DFT results

PET-OMAD-S (machine-learned potential) predicts that orthorhombic SrMgSn2Se4 in Cmmm ((100) biaxial strain, ε = -1.5%) has an energy relative to the unstrained cell of 3.309 meV/atom and a mean in-plane stress, positive in tension of -1.425 GPa.

r2SCAN gives orthorhombic MgSb2 in Cmce a bulk modulus of 43 GPa.